cadmium(II) telluride in F-43m, Na interstitial at the Cd-terminated core of the Frank partial dislocation of interstitial character, b = 1/3⟨111⟩, ξ = ⟨110⟩, SF plane (111), best core geometry from the search, supercell length 18.5 Å per defect along the line / r2SCAN / nearest-neighbour distance of Na in the bulk, charge state +1: 3.07 Å / Lowdin charge of Na, bulk defect in charge state +1: 0.57 e